Calculated properties

We ran r²SCAN+SOC on tetragonal Cs2K2AuCl3 (P4/mmm, #123) and found that its energy of mixing from K4AuCl3 and Cs4AuCl3 in the Pm-3m structure is 35.45 meV/atom.